DFT results

According to DFT (r2SCAN), monoclinic Li₄Nb₃Mn₃Te₂O₁₆ [Cm] (-2.4% [010] uniaxial strain) (remark: not the ground state) has a net magnetization of 0.52 μB/atom.